With RPA@r²SCAN, we obtain for TiCuB [R3m] a total-energy difference E − E_P3̄m1 of 0.65 meV atom⁻¹.